Computed values

Formula, System, Theory, Remark, Result
the reaction cyclo[C(CHCH3)CCHCHCH]* → cyclo[C(CHCH2)CCHCHCH]* + H* on Ru(10-15), -, harmonic transition-state theory on r2SCAN+rVV10//rev-vdW-DF2, the same calculation in rev-vdW-DF2 missed its lab check on barriers, "log10(kf/s⁻¹) at 200 °C 9.5; log10(kf/s⁻¹) at 300 °C 10.1; log10(kf/s⁻¹) at 400 °C 10.4; log10 of the site-normalized backward rate constant in s⁻¹ at unit coverages, 300 °C 2.8"
elementary step CHCHO* + * → C₂H₂* + O* on Mo(110), -, harmonic transition-state theory on optB88-vdW//rev-vdW-DF2, the same calculation in rev-vdW-DF2 missed its lab check on barriers, "log10(kf/s⁻¹) at 200 °C 12.5; log10(kf/s⁻¹) at 300 °C 12.6; log10(kf/s⁻¹) at 400 °C 12.7; log10 of the site-normalized backward rate constant in s⁻¹ at unit coverages, 300 °C -8.0"
"surface reaction HCO_ads → CH_ads + O_ads on Al₃Sc(111), Al/Sc termination", -, harmonic transition-state theory on RPBE//rev-vdW-DF2, -, "log10(kf/s⁻¹) at 200 °C 10.4; log10(kf/s⁻¹) at 300 °C 10.9; log10(kf/s⁻¹) at 400 °C 11.3; log10 of the site-normalized backward rate constant in s⁻¹ at unit coverages, 300 °C -4.5"
ring cleavage of surface-bound cyclo[CCH(O)CHCCHCH] to give the open-chain species CHCCHCHCCHO* on W(110), -, harmonic transition-state theory on r2SCAN+rVV10//rev-vdW-DF2, the same calculation in rev-vdW-DF2 missed its lab check on barriers, log10(kf/s⁻¹) at 200 °C 11.2; log10(kf/s⁻¹) at 300 °C 11.6; log10(kf/s⁻¹) at 400 °C 11.9; log₁₀ of the backward rate constant kb (s⁻¹) at 300 °C -5.4
elementary step N₂* → 2 N* on CoSi₂(110) with mixed Co/Si termination, -, harmonic transition-state theory on rev-vdW-DF2, this method missed its lab check on barriers; a much lower path may exist, "log10(kf/s⁻¹) at 200 °C -7.3; log10(kf/s⁻¹) at 300 °C -4.0; log10(kf/s⁻¹) at 400 °C -1.7; log10 of the site-normalized backward rate constant in s⁻¹ at unit coverages, 300 °C -3.7; log₁₀ of the surface reaction probability per collision from the gas phase at 300 °C -14.1"
the reaction Ir(cyclo[CCHCHCHCH])* → Ir* + cyclo[CCHCHCHCH]* on Si-terminated IrSi(011) (axes b < a < c), -, harmonic transition-state theory on RPBE//rev-vdW-DF2, the saddle has no imaginary mode on a rigid slab, "log10(kf/s⁻¹) at 200 °C -4.6; log10(kf/s⁻¹) at 300 °C -1.5; log10(kf/s⁻¹) at 400 °C 0.6; log10 of the site-normalized backward rate constant in s⁻¹ at unit coverages, 300 °C 8.5"
elementary step CHNH₂* → NH₂* + CH* on Ni-terminated δ-phase Ni₂Si(100) (b < a < c setting), -, harmonic transition-state theory on rev-vdW-DF2, this method missed its lab check on barriers, "log10(kf/s⁻¹) at 200 °C -0.7; log10(kf/s⁻¹) at 300 °C 1.8; log10(kf/s⁻¹) at 400 °C 3.5; log10 of the site-normalized backward rate constant in s⁻¹ at unit coverages, 300 °C -1.3"
the reaction MoBr* → Mo* + Br* on Si-terminated tetragonal MoSi2(112), -, harmonic transition-state theory on r2SCAN+rVV10//rev-vdW-DF2, the same calculation in rev-vdW-DF2 missed its lab check on barriers, "log10(kf/s⁻¹) at 200 °C 1.8; log10(kf/s⁻¹) at 300 °C 3.6; log10(kf/s⁻¹) at 400 °C 4.9; log10 of the site-normalized backward rate constant in s⁻¹ at unit coverages, 300 °C 9.8"
the reaction SiH2SiH2* → 2 SiH2* on Co/Si-terminated CoSi(100) precovered with 12.8 Si per nm², 1.17 nm² cell, harmonic transition-state theory on RPBE//rev-vdW-DF2, the surface itself rearranges, log10(kf/s⁻¹) at 200 °C 0.5; log10(kf/s⁻¹) at 300 °C 2.7; log10(kf/s⁻¹) at 400 °C 4.3
Rh(211) surface step *Rh(acac)2 → *Rh(CH₃C(O)CHC(CH₂)O)(acac) + *H, acac: acetylacetonate, harmonic transition-state theory on optB88-vdW//rev-vdW-DF2, the same calculation in rev-vdW-DF2 missed its lab check on barriers, "log10(kf/s⁻¹) at 200 °C 8.1; log10(kf/s⁻¹) at 300 °C 8.5; log10(kf/s⁻¹) at 400 °C 8.8; log10 of the site-normalized backward rate constant in s⁻¹ at unit coverages, 300 °C 5.0"
reaction H2* → 2 H* on Ru/Si-terminated CsCl-type RuSi(110), -, harmonic transition-state theory on optB88-vdW//rev-vdW-DF2, the same calculation in rev-vdW-DF2 missed its lab check on barriers, "log10(kf/s⁻¹) at 200 °C 12.4; log10(kf/s⁻¹) at 300 °C 12.5; log10(kf/s⁻¹) at 400 °C 12.6; log10 of the site-normalized backward rate constant in s⁻¹ at unit coverages, 300 °C 10.9; log₁₀ of the surface reaction probability per collision from the gas phase at 300 °C -0.5"
"surface reaction CH₃NC_ads → CH₂NC_ads + H_ads on CoAl(110), Al/Co termination", -, harmonic transition-state theory on RPBE//rev-vdW-DF2, -, "log10(kf/s⁻¹) at 200 °C -0.5; log10(kf/s⁻¹) at 300 °C 1.6; log10(kf/s⁻¹) at 400 °C 3.2; log10 of the site-normalized backward rate constant in s⁻¹ at unit coverages, 300 °C 1.2"
Ti(N(CH₃)₂)2Cl₂* + AlI₂* → Ti(N(CH₃)₂)2Cl* + AlClI₂* on the Al-terminated γ-TiAl(110) surface, -, harmonic transition-state theory on RPBE//rev-vdW-DF2, a lower minimum lies just before the saddle, "log₁₀(k1/s⁻¹), forward step, per site with θ = 1 for each adsorbed reactant, T = 200 °C 8.4; log₁₀(k1/s⁻¹), forward step, per site with θ = 1 for each adsorbed reactant, T = 300 °C 9.2; log₁₀(k1/s⁻¹), forward step, per site with θ = 1 for each adsorbed reactant, T = 400 °C 9.8"
the reaction SiH3OC(CH3)(CHC(CH3)(O))* → SiH2OC(CH3)(CHC(CH3)(O))* + H* on Ir(111), -, harmonic transition-state theory on optB88-vdW//rev-vdW-DF2, "the same calculation in rev-vdW-DF2 missed its lab check on barriers; a lower, chelated state may have been missed; the barrier may be far too high, as the path may not begin at the reactant's lowest pose; it probably has a faster way to split; no saddle was found on the path; further bonds break past the saddle", log10(kf/s⁻¹) at 200 °C 8.1; log10(kf/s⁻¹) at 300 °C 9.3; log10(kf/s⁻¹) at 400 °C 10.1
cyclo[CCH₂CHCHCHCHCHCH]* → cyclo[CCH₂CCHCHCHCHCH]* + H* on Si-terminated PtSi(011) (b < a < c), -, harmonic transition-state theory on optB88-vdW//rev-vdW-DF2, the same calculation in rev-vdW-DF2 missed its lab check on barriers, "log10(kf/s⁻¹) at 200 °C -2.6; log10(kf/s⁻¹) at 300 °C 0.2; log10(kf/s⁻¹) at 400 °C 2.1; log10 of the site-normalized backward rate constant in s⁻¹ at unit coverages, 300 °C 2.1"
elementary step SiCl₂OCH(CH₃)₂* → CH₃CH(CH₃)O* + SiCl₂* over the Si termination of C49-TiSi₂(021) indexed with a < c < b, -, harmonic transition-state theory on optB88-vdW//rev-vdW-DF2, the same calculation in rev-vdW-DF2 missed its lab check on barriers, "log10(kf/s⁻¹) at 200 °C 7.5; log10(kf/s⁻¹) at 300 °C 8.5; log10(kf/s⁻¹) at 400 °C 9.3; log10 of the site-normalized backward rate constant in s⁻¹ at unit coverages, 300 °C 5.2"
dissociation step *CH₃C(C)NC(CH₃)NC(CH₂)CH₂ → *CH₃C(N)NC(CH₂)CH₂ + *CH₃CC on the (111) facet of Cu, -, harmonic transition-state theory on RPBE//rev-vdW-DF2, -, "log10(kf/s⁻¹) at 200 °C 2.6; log10(kf/s⁻¹) at 300 °C 4.5; log10(kf/s⁻¹) at 400 °C 5.9; log10 of the site-normalized backward rate constant in s⁻¹ at unit coverages, 300 °C 0.9"
CH₃CHNCH₃* → CH₃CNCH₃* + H* on the Al-terminated θ-CuAl₂(001) surface, -, harmonic transition-state theory on optB88-vdW//rev-vdW-DF2, the same calculation in rev-vdW-DF2 missed its lab check on barriers, "log10(kf/s⁻¹) at 200 °C 3.0; log10(kf/s⁻¹) at 300 °C 4.9; log10(kf/s⁻¹) at 400 °C 6.2; log10 of the site-normalized backward rate constant in s⁻¹ at unit coverages, 300 °C 9.1; log₁₀ of the surface reaction probability per collision from the gas phase at 300 °C 0.0"
*SiCl₂CH₃ → *CH₃ + *SiCl₂ on the Si-terminated (110) facet of Mo₃Si, -, harmonic transition-state theory on optB88-vdW//rev-vdW-DF2, the same calculation in rev-vdW-DF2 missed its lab check on barriers, "log10(kf/s⁻¹) at 200 °C 0.4; log10(kf/s⁻¹) at 300 °C 2.5; log10(kf/s⁻¹) at 400 °C 4.0; log10 of the site-normalized backward rate constant in s⁻¹ at unit coverages, 300 °C 4.5"
Rh(CH₂CHCH₂)₂(CH₂CHCH)(ads) → Rh(CH₂CHCH₂)₂(ads) + CH₂CHCH(ads) on mixed-terminated (Al/Rh) RhAl(110), -, harmonic transition-state theory on rev-vdW-DF2, this method missed its lab check on barriers, "log10(kf/s⁻¹) at 200 °C 9.0; log10(kf/s⁻¹) at 300 °C 9.9; log10(kf/s⁻¹) at 400 °C 10.5; log10 of the site-normalized backward rate constant in s⁻¹ at unit coverages, 300 °C 7.0"
the reaction CH2CHCHC* → CHCHCHC* + H* on Al-terminated Al3Ti(110), -, harmonic transition-state theory on RPBE//rev-vdW-DF2, -, "log10(kf/s⁻¹) at 200 °C 0.9; log10(kf/s⁻¹) at 300 °C 3.1; log10(kf/s⁻¹) at 400 °C 4.7; log10 of the site-normalized backward rate constant in s⁻¹ at unit coverages, 300 °C 3.1"
"H atom transfer from adsorbed CH₃NC to the Si-terminated Mo₅Si₃(110) surface, leaving CH₂NC*", -, harmonic transition-state theory on r2SCAN+rVV10//rev-vdW-DF2, the same calculation in rev-vdW-DF2 missed its lab check on barriers, "log10(kf/s⁻¹) at 200 °C 4.0; log10(kf/s⁻¹) at 300 °C 5.4; log10(kf/s⁻¹) at 400 °C 6.5; log10 of the site-normalized backward rate constant in s⁻¹ at unit coverages, 300 °C 5.1"
NHN* dissociation to NH* and N* on β-Mo₂N(001) (Mo/N termination), -, harmonic transition-state theory on optB88-vdW//rev-vdW-DF2, the same calculation in rev-vdW-DF2 missed its lab check on barriers, "log10(kf/s⁻¹) at 200 °C 3.4; log10(kf/s⁻¹) at 300 °C 5.2; log10(kf/s⁻¹) at 400 °C 6.4; log10 of the site-normalized backward rate constant in s⁻¹ at unit coverages, 300 °C -7.9"
Al(acac)Cl* dissociation to AlCl* and acac* on Al/Ni-terminated NiAl(110), acac: acetylacetonate, harmonic transition-state theory on optB88-vdW//rev-vdW-DF2, the same calculation in rev-vdW-DF2 missed its lab check on barriers, "log10(kf/s⁻¹) at 200 °C -4.1; log10(kf/s⁻¹) at 300 °C -1.1; log10(kf/s⁻¹) at 400 °C 1.0; log10 of the site-normalized backward rate constant in s⁻¹ at unit coverages, 300 °C 7.5"
"surface reaction SiClF₃_ads → SiClF₂_ads + F_ads on NiSi(111), Ni/Si termination", -, harmonic transition-state theory on RPBE//rev-vdW-DF2, "the saddle is mainly another motion than the bond's breaking; the reactant is unbound in this method, so this means little", log10(kf/s⁻¹) at 200 °C 2.3; log10(kf/s⁻¹) at 300 °C 3.9; log10(kf/s⁻¹) at 400 °C 5.1
the reaction Ti(N(CH3)2)2(NH2)Cl* → Ti(N(CH3)2)2(NH2)* + Cl* on N/Ti-terminated TiN(100), -, harmonic transition-state theory on rev-vdW-DF2, this method missed its lab check on barriers, log10(kf/s⁻¹) at 200 °C 3.8; log10(kf/s⁻¹) at 300 °C 5.8; log10(kf/s⁻¹) at 400 °C 7.1
"SiClN(CH₃)₂* → N(CH₃)₂* + SiCl* on Si-terminated RhSi(011) (MnP type, lattice parameters b < a < c)", -, harmonic transition-state theory on r2SCAN+rVV10//rev-vdW-DF2, the same calculation in rev-vdW-DF2 missed its lab check on barriers, log10(kf/s⁻¹) at 200 °C 7.0; log10(kf/s⁻¹) at 300 °C 8.2; log10(kf/s⁻¹) at 400 °C 9.0
Hf(NH₂)I₂(ads) → HfI₂(ads) + NH₂(ads) on mixed-terminated (Hf/N) HfN(100), -, harmonic transition-state theory on optB88-vdW//rev-vdW-DF2, the same calculation in rev-vdW-DF2 missed its lab check on barriers, log10(kf/s⁻¹) at 200 °C 1.7; log10(kf/s⁻¹) at 300 °C 3.6; log10(kf/s⁻¹) at 400 °C 5.0